formula	space group	theory	principal component of the electric field gradient at the molybdenum site [×10²¹ V/m²]	quadrupole asymmetry parameter for molybdenum	magnitude of the Mo quadrupole coupling constant [MHz]	highest Mo NQR frequency [MHz]	principal component of the electric field gradient at the silicon site [×10²¹ V/m²]	quadrupole asymmetry parameter for silicon
MoSi2O6	C2/c	r2SCAN+U	-14.7	0.19	7.82	2.33	2.79	0.37